Calculated properties

Calculations on CdCaPH (P63mc) with PBEsol yield an incompressibility of 56 GPa.
Calculations on a Pt_Pd center in intermetallic Hf4PdGa (P4/mcc) (1 out of 4) with v2-sregTM yield an average DOS within approximately ±0.4 eV of the Fermi level of 1.049 states/eV per atom.
With MACE-MPA-0 (machine-learned potential), we obtain for intermetallic Ni3CuSn3 (Cm) an E_form of -0.10 eV per atom.
With MACE-MPA-0 (machine-learned potential), we obtain for the (101) surface of Zr5AgIn4 (P4/mmm) (9.2 Å film) an E_surf of 1.43 J/m^2.